r2SCAN+rVV10 gives a rearranged configuration of a-Si3N4 with surface NH2 and NH after HF adsorption at 3.4 molecules/nm² (1.16 nm² surface cell) (remark: a rebuilt layer, which a real surface needn't reach; one patch of a glass that a learned potential made; the starting surface has a lower form) a LUMO level of the upper half of the slab relative to vacuum of -0.85 eV.